First-principles data

| Compound | System | Functional | Remark | Reaction barrier measured from the adsorbed initial state [eV] | Saddle-point energy relative to the separated-reactant asymptote [eV] | Reverse barrier from the adsorbed products [eV] | Overall energy barrier (largest increase from any state to a subsequent one, including desorption) [eV] |
|---|---|---|---|---|---|---|---|
| SiO2(0001) (α-quartz, 9.7 geminal SiOH/nm²) | etch step (*O)Si(OH)3 + HF(g) → *OH + SiF(OH)3(g) (HF breaking the last Si-O back bond; once the site has reacted with 1 H2O), 1.44 nm² slab model | HSE06-D3(BJ)//r2SCAN+rVV10 with a CCSD(T) cluster correction | r2SCAN+rVV10 missed its lab check on barriers | 1.34 | 1.08 | 1.83 | 1.34 |